DFT results

Q: What does SCAN give for SrSnCO (space group P3m1) (remark: doubtful: it includes the strain energy of another functional's geometry)?
A: The heat of formation is -0.86 eV atom⁻¹.

Task: estimate the PBE result for ErNd4Ni2Ga (space group I4/mcm).
Answer: heat of formation -0.33 eV atom⁻¹

Task: estimate the LDA result for TiCr3O6 (space group R3) (remark: doubtful: it includes the strain energy of another functional's geometry).
Answer: heat of formation -2.48 eV atom⁻¹

Q: What does rev-vdW-DF2 give for NbSn2S3Se3 (space group P3m1)?
A: The heat of formation is -0.53 eV atom⁻¹.

Q: What does PBEsol give for ordered Ge0.5Si0.5O2 (space group P-421m)?
A: The heat of formation is -2.29 eV atom⁻¹.

Q: What does PBE+D2 give for MgGa2SiO6 (space group P-6m2) (remark: doubtful: it includes the strain energy of another functional's geometry)?
A: The heat of formation is -2.04 eV atom⁻¹.

Task: estimate the PET-OMat-S (machine-learned potential) result for TmNiBi (space group F-43m).
Answer: heat of formation -0.64 eV atom⁻¹

Task: estimate the r2SCAN result for NiS3 (space group Pmmm) (remark: doubtful: it includes the strain energy of another functional's geometry).
Answer: heat of formation 0.15 eV atom⁻¹